First-principles data

1. FeCr₂O₄ in Cmcm, neutral point defect V_O (next to 3 Cr and 2 Fe), supercell size: 42 atoms: r²SCAN density of states within about 0.4 eV of the Fermi energy 0.213 states/eV per atom, spin polarization around the Fermi energy 4.78 %, net magnetic moment of the simulation cell (spin only) 0.336 μ_B, largest on-site spin moment 3.630 μ_B
2. Mn₃Zn₂Ga₂ in C2/m, (100) facet, 13.4 Å slab: PBEsol+DMFT long-time d-shell moment in the paramagnet (maximum over sites) 3.109 μ_B, max. d-shell μ_inst 3.337 μ_B
3. Co₂PdNi₆ in C2/m, (001) facet, 7.1 Å slab: PBEsol density of states within about 0.2 eV of the Fermi energy 1.581 states/eV per atom, spin polarization around the Fermi energy -77.54 %, largest on-site spin moment 1.837 μ_B
4. MnGe₂Cl₆ in C2/m, neutral point defect Hᵢ, supercell size: 27 atoms: r2SCAN+rVV10 net magnetic moment of the simulation cell (spin only) 14 μ_B, largest on-site spin moment 4.502 μ_B
5. Al₂B₅N₇ in R3m, point defect C_N (site 4 of 7), 14.3% C doping: r²SCAN lattice parameter a 2.726 Å, length of lattice vector c 47.69 Å, average of the 3 shortest interatomic distances from the doping site 1.710 Å, relative change in volume per atom 2.109 %
6. In₂GaAl₃P₆ in C2, neutral point defect V_P (next to 2 Al and 2 In), 36-atom simulation cell, with respect to the elemental phases: LDA (remark: doubtful: it includes the strain energy of another functional's geometry) defect formation enthalpy ΔHf 3.14 eV
7. CrTi₂ZrN₄ in P4/mmm, neutral point defect Ti_Zr, supercell size: 32 atoms: HSE06 density of states within about 0.4 eV of the Fermi energy 0.312 states/eV per atom, spin polarization around the Fermi energy 5.84 %, largest on-site spin moment 2.857 μ_B
8. Ti3Co in Imm2: PBEsol cell volume per atom 14.8 Å³/atom
9. TiTa₃V₈ in P3m1: LDA density of states within about 0.4 eV of the Fermi energy 1.211 states/eV per atom
10. Ba2Ca2MnCoN4 in Cm: PBEsol magnetic moment per atom 0.21 μB per atom
11. Ni₇In₃ in C2/m, (100) facet, 19.5 Å slab: HSE06 density of states within about 0.2 eV of the Fermi energy 0.413 states/eV per atom
12. Rh₃Cu₅ in R3̄m, neutral point defect V_Rh, Rh-rich limit, 32-atom supercell: PBEsol defect formation enthalpy ΔHf 1.31 eV
13. BaSr₂CaSb₂O in I4mm, (100) facet, 4.9 Å slab: PBEsol ionisation energy 2.58 eV
14. B2 NiMn in Pm3̄m, point defect Bi_Ni, 25% Bi doping: HISS (remark: doubtful) density of states within about 0.4 eV of the Fermi energy 0.196 states/eV per atom, spin polarization around the Fermi energy 17.30 %, net magnetic moment of the simulation cell (spin only) 19.34 μ_B, largest on-site spin moment 4.357 μ_B
15. GeBiTe₃ in P3̄1m, 2D sheet, 4 monolayers: r2SCAN+D3(BJ) ionisation energy 5.10 eV
16. RbKSc₂S₄ in P6̄m2, neutral point defect V_S (site 2 of 2), supercell size: 32 atoms: LDA (remark: doubtful) net magnetic moment of the simulation cell (spin only) 0.337 μ_B, largest on-site spin moment 0.090 μ_B
17. SrMgPdSi₂ in I4̄m2, (100) facet, 6.3 Å slab: PBEsol density of states within about 0.2 eV of the Fermi energy 0.437 states/eV per atom
18. Bi₃O₅ in P1̄, point defect Sn_Bi (site 1 of 4), site fraction 1/12: LDA net magnetic moment of the simulation cell (spin only) 0.999 μ_B, largest on-site spin moment 0.156 μ_B
19. MnFeSn4 in I422, (100) surface, 9.7 Å film: LDA magnetic moment per atom 0.62 μB per atom
20. Ag5Cu4 in Fmm2, (010) surface, 17.6 Å film: EAM (force field) surface energy σ 0.99 J/m2
21. MnAu3, (0001) film, about 9 Å thick, with Pt for the outermost Au: HSE06 calculated Eg 0.00 eV
22. CaRuGa₂ in Pnma, (010) facet, 10.2 Å slab: PBEsol surface energy σ 1.22 J/m2
23. Cu3Ge in P63/mmc, Li substituting for Cu, 1 in 18: AM05 (remark: doubtful: it includes the strain energy of another functional's geometry) ΔE_sub -0.44 eV
24. HfZrBiSb in P-3m1, (11-20) surface, 10.3 Å film: BEEF-vdW (remark: doubtful: it includes the strain energy of another functional's geometry) surface energy σ 1.12 J/m2
25. PdNi₂AuIn₆ in Pm: PET-OMat-S (machine-learned potential) cell volume per atom 20.1 Å³/atom
26. MnFe₈Pt₂Pd in Pm, neutral point defect Mn_Fe (site 2 of 5), supercell size: 24 atoms: r²SCAN (remark: not the ground state; doubtful: the cells may differ in a second way, such as a distortion that only some of them made, so their differences needn't come from the stated change) density of states within about 0.4 eV of the Fermi energy 0.637 states/eV per atom, spin polarization around the Fermi energy -49.86 %, net magnetic moment of the simulation cell (spin only) 55.95 μ_B
27. ordered In₀.₃₇₅Ga₀.₆₂₅N in Pm, neutral point defect V_In (site 2 of 3), supercell size: 32 atoms: HSE06 calculated largest energy gap near the Fermi level 1.016 eV, calculated ε(lowest unoccupied) − ε(highest occupied) 1.016 eV, net magnetic moment of the simulation cell (spin only) 3 μ_B, largest on-site spin moment 0.701 μ_B
28. Ba₂NH in P3̄m1, (112̄0) facet, 5.8 Å slab: MS1 ionisation energy 1.76 eV
29. KPrS₂ in R3̄m: LDA+U calculated Eg 0.00 eV
30. Al5GaPAs2Sb3 in Cm: mBEEF (remark: doubtful: it includes the strain energy of another functional's geometry) heat of formation -0.42 eV atom⁻¹
31. MnRhCoGa in F-43m, (110) surface, 6.2 Å film: PBEsol magnetic moment per atom 1.12 μB per atom
32. Fe₉PtPd₂ in P3̄m1: EAM (force field) compression modulus 145 GPa